First-principles data

| Compound | Space group | Case | Theory | Remark | Result |
|---|---|---|---|---|---|
| non-defect O atom near the interface of a-In₂O₃ with an a-HfO₂ overlayer | - | 3.7 Å into the amorphous In2O3 from interface 1, total charge +1, reaction: O-H → H on another O, sought towards the channel's middle | HISS | one path at one site in one model; not checked against measurements | forward energy barrier 0.19 eV; reverse energy barrier 0.64 eV; reaction energy -0.45 eV |
| Cu2O(100) with 5.6 bridging OH per nm² (a model of copper's native oxide) | - | reaction O-H* + RuCpEt(CO)2 → O-RuEt(CO)2* + CpH (RuCpEt(CO)2 = dicarbonyl(cyclopentadienyl)(ethyl)ruthenium), 1.43 nm² cell, gas at 10 Pa | transition-state theory on rev-vdW-DF2//r2SCAN+rVV10 | this method missed its lab check on sticking probabilities; a higher saddle may lie on the way | Arrhenius activation energy for reaction from the adsorbed state (250 °C) 1.31 eV; common logarithm of the forward reaction rate coefficient (per second, from the adsorbed state) at 250 °C -0.6; log10(k_−1/s⁻¹) for the reverse step at 250 °C 11.4; lg of the reactive collision probability at the surface at 250 °C -13.1 |
| tetragonal (P42/nmc) ZrO2 with La on 6.25% of the cation sites and compensating vacancies on 1.56% of the O sites | - | clamped to the polar phase's (001) plane at -3% biaxial strain, in its own lowest orientation, one quasi-random Zr30La2O63 cell | r2SCAN+rVV10 | not checked against measurements | tr(ε∞)/3 5.04 |
| Zr on N's site in free-standing monolayer ZrNCl (β) | - | - | HSE06 | the carrier is lower when delocalised; an unsure charge correction; such values missed their lab check | (−/2−) charge transition level above the VBM 3.50 eV; (−/2−) charge transition level below the CBM -0.61 eV; charge-state transition energy E(-1/-2) on the absolute vacuum scale -3.92 eV |
| fluorine-doped silicate glass (SiOF) with 7 at% F (Si₃₆F₈O₆₈ supercell) | - | reaction Si-F + NH3 → Si-NH2 + HF of one molecule with one Si-F bond, at one 1.58 Å bond picked for a low transition state, with the attacked Si bonded to F at 1.58, O at 1.60, O at 1.61 and O at 1.62 Å, and the leaving F to Si at 1.58 Å, the 2nd of 2 such, with the molecule beside it, before it reacts | r2SCAN+rVV10 | the glass is a bond-switching model | net charge on the attacked Si by Bader partitioning 3.27 e; net atomic charge of the leaving F from Bader analysis -0.86 e; partial charge (Bader) on the molecule's N -1.32 e; partial charge (Bader) on the transferred H 0.46 e |
| CH3N(CH3)CH2CHCH2 adsorbed on Ni/Si-terminated NiSi(111) | - | - | rev-vdW-DF2 | this method missed its lab check | adsorption energy E_ads (negative = bound) -2.39 eV; formation energy relative to CH₄(g), NH₃(g) and H₂(g) 2.95 eV |
| rutile SnO₂ | P4₂/mnm, #136 | Mo(Sn), direction-averaged, q = +2, n_def = 1e20 cm⁻³, carrier-phonon scattering not included | PBEsol (partly with r2SCAN force constants) + T-matrix and Boltzmann transport | the same calculation in r2SCAN missed its lab check on dopants that give free carriers; the defect's scattering is probably a little low; the change in the bonds probably reaches beyond the atoms calculated | lattice thermal conductivity at 300 K with defect scattering from force-constant changes only 27.3 W/m-K |
| silicon (111), monolayer chlorine-terminated (one Cl per top Si atom), after 0.9 Cl per nm² are replaced by fluorine | - | lateral cell area of 1.15 nm² | RPBE//r2SCAN+rVV10 | r2SCAN+rVV10 missed its lab check on level shifts | shift of the vacuum level from the unmodified surface, relative to the potential deep in the slab 0.07 eV |
| gaseous BCl(NH2)2 | - | name: diaminochloroborane | r2SCAN-D4//ωB97X-D3(BJ) | not checked against measurements | adiabatic ionisation potential (AIP) 9.26 eV |
| GaF₃(011̄2) slab at its fivefold-coordinated site | - | reaction Ga* + 3 F* + CH4(g) → Ga vacancy + GaF2(CH3)(g) + HF(g) at a top Ga atom (originally bonded to 5 F), lateral cell area of 2.01 nm² | rev-vdW-DF2//r2SCAN+rVV10 | r2SCAN+rVV10 missed its lab check on which materials etch | net reaction energy per atom removed 4.20 eV |
| gas-phase dissociation 1,3-C4H6 → C2H3 + C2H3 | - | parent molecule: 1,3-butadiene | ωB97M-V//ωB97X-D3(BJ) | not checked against measurements | bond dissociation energy (BDE) at 0 K 4.93 eV |
| elementary step CH₃C(C)O* + O* → CH₂C(C)O* + OH* on Mo(110) | - | - | harmonic transition-state theory on rev-vdW-DF2 | this method missed its lab check on barriers | lg(kf/s⁻¹) at 200 °C, site-normalised, unit coverages -2.2; lg(kf/s⁻¹) at 300 °C, site-normalised, unit coverages 0.3; lg(kf/s⁻¹) at 400 °C, site-normalised, unit coverages 2.1; log10 kb (s⁻¹ per site, unit coverages) at 300 °C 8.4 |
| isolated slab with 6 metal-atom layers built from bulk P21/c ZrO₂ in the (001) orientation | - | 2 added O (peroxo) per side per 27 Å² cell | r2SCAN+rVV10 | not checked against measurements | average Bader charge on the cations of cation plane 1, counting inwards from the surface (mean of the two sides) 2.62 e; average Bader charge on the cations of cation plane 2, counting inwards from the surface (mean of the two sides) 2.67 e; average Bader charge on the cations of cation plane 3, counting inwards from the surface (mean of the two sides) 2.67 e |
| amorphous Al₂O₃ film surface with an areal OH density of 7.2/nm² | - | reaction [C6H6N]* + GaMe3 → Me* + [C6H6N]GaMe2 (GaMe3 = trimethylgallium) at a full inhibitor layer of aniline (bound by aniline + OH* → C6H6N* + H2O; 4.5 per nm²), 1.11 nm² surface unit cell, gas-phase pressure of 10 Pa | transition-state theory on rev-vdW-DF2//r2SCAN+rVV10 | not checked against measurements; from a constrained structure, not a true saddle; one patch of a glass that a learned potential made; the slab has a lower form; with estimated vibrations | log10 of the net turnover frequency in s⁻¹ at 150 °C, neglecting competing reactions -29.3; log10 of the net turnover frequency in s⁻¹ at 250 °C, neglecting competing reactions -24.3; log10 of the net turnover frequency in s⁻¹ at 350 °C, neglecting competing reactions -21.0 |
| the gas-phase dissociative ionization e⁻ + Zr(NMe2)(OH)3 → Zr(OH)3 + NMe2⁺ + 2 e⁻ | - | - | r2SCAN-D4//ωB97X-D3(BJ) | not checked against measurements; a ground state's spin is unsure; the ion is taken intact, though it has a lower isomer | reaction threshold energy from thermochemistry at 0 K 12.07 eV |
| antipolar orthorhombic Pbca HfO₂ with a barium cation fraction of 3.12% and a compensating oxygen-vacancy concentration of 1.56% of O sites | - | Hf₃₁BaO₆₃ SQS supercell, one configuration, matched to the polar phase's (001) plane at -2% biaxial strain, own lowest-energy orientation | r2SCAN+rVV10 | not checked against measurements | shortest lattice parameter of the pseudocubic cell 4.919 angstrom; intermediate pseudocubic lattice parameter 5.148 angstrom; longest pseudocubic lattice parameter 5.254 angstrom |
| tungstenite (WS₂) | P6₃/mmc, #194 | Bi(S) | HSE06 | spin-orbit coupling matters here, and is left out; not checked against measurements | (0/−) charge transition level above the VBM 0.20 eV; (0/−) charge transition level below the CBM 1.39 eV |
| reaction Ta((CH3)3CN)(N(CH3)2)3* → Ta((CH3)3CN)(CH3NCH2)(N(CH3)2)2* + H* on Al-terminated Al3Ta(110) precovered with 15.1 H per nm² | - | simulation cell of 1.86 nm² in the surface plane | r2SCAN+rVV10//rev-vdW-DF2 | the same calculation in rev-vdW-DF2 missed its lab check on clean surfaces' barriers; it binds differently on the clean surface | ΔEa,app (covered − clean), with gas-phase reference states 1.99 eV |
| hydroxylated α-cristobalite SiO₂(101) (single silanols, 4.9 OH/nm²) | - | cell's unreacted O-H bonds (2, held in place) around the step O-H* + Hf(OMe)4 → O-Hf(OMe)3* + MeOH, lateral cell size 1.6 nm² | PBEsol Born charges | not checked against measurements; the product may have lower forms; rough, from few k-points | total IR absorption intensity of these bonds' stretches in the step's product state (E-field along the surface normal) 19 km/mol |
| electron-impact ion-pair formation from gas-phase BBr₃(CO) producing BBr₃⁻ and CO⁺ | - | - | CCSD(T)//ωB97X-D3(BJ) | not checked against measurements | reaction threshold energy from thermochemistry at 0 K 13.08 eV |
| reaction H2* → 2 H* on Ru(0001) precovered with 2.5 chd per nm² | - | 1.59 nm² cell, chd: 1,3-cyclohexadiene | harmonic transition-state theory on optB88-vdW//rev-vdW-DF2 | the same calculation in rev-vdW-DF2 missed its lab check on clean surfaces' barriers | log10 kb (s⁻¹ per site, unit coverages) at 300 °C 7.3; log10 of the probability of reaction per impinging gas molecule at 300 °C, provided the layer does not block it -0.5 |
| an isolated pair of neutral O and Ta atoms | - | lowest electronic state found, head-on collision, by centre-of-mass energy | scalar-relativistic CCSD(T) | not checked against measurements; lacks spin-orbit coupling, which matters here | distance of closest approach at 1 eV 1.294 angstrom; distance of closest approach at 3 eV 1.265 angstrom; distance of closest approach at 10 eV 1.188 angstrom; distance of closest approach at 30 eV 1.057 angstrom; distance of closest approach at 100 eV 0.861 angstrom |
| TiNCl₃ adsorbate on the N/Ti-terminated TiN(100) facet | - | - | rev-vdW-DF2 | - | shortest Ti–N bond length between adsorbate and surface 1.99 angstrom; shortest Ti_ads–Ti_surf distance 2.76 angstrom; shortest Cl–Ti bond length between adsorbate and surface 2.48 angstrom; shortest N–Ti bond length between adsorbate and surface 1.83 angstrom; max. Ti-Cl bond length (adsorbate) 2.57 angstrom; intra-adsorbate Ti–N bond length 1.77 angstrom |
| hexagonal La₂O₃ | P3̄m1, #164 | Oᵢ-Hᵢ pair, ground-state configuration in each charge state | r2SCAN | not checked against measurements | lowest eigenvalue of the elastic dipole tensor in charge state -1, with the Fermi level at the VBM (positive for lattice expansion) 12.2 eV; middle eigenvalue of the elastic dipole tensor, charge state -1, EF at the valence band maximum (positive for lattice expansion) 15.4 eV; P1 in the -1 charge state for EF = Ev (elastic dipole principal values ordered P1 ≥ P2 ≥ P3, positive for dilatation of the crystal) 26.5 eV |